First-principles data

1. fcc Cu Σ19(331)[1-10] STGB containing a solute O atom, solute in its most stable interstitial site, area per solute 1.11 nm²: r2SCAN (remark: this method missed its lab check) impurity segregation energy, bulk Cu interstitial site as zero (negative = exothermic segregation) -1.04 eV